Task: estimate the LDA+SOC result for tetragonal VMn2Ge in P4/mmm, #123 (-2.4% biaxial strain in the (100) plane).
Answer: net magnetization 0.18 μB per atom